{"formula": "Ag3Ni2Zr", "sg": "P6/mmm, no. 191", "xc": "GGA-PBEsol", "heat of formation [eV atom⁻¹]": 0.17}
{"formula": "Zr2VS6", "sg": "P-31m, no. 162", "xc": "BEEF-vdW", "heat of formation [eV atom⁻¹]": -1.31}
{"formula": "Ba3Ti2S6", "sg": "I4/mmm", "xc": "r²SCAN", "heat of formation [eV atom⁻¹]": -2.06}
{"formula": "ScNbCr4", "sg": "F-43m", "xc": "r²SCAN", "heat of formation [eV atom⁻¹]": 0.20}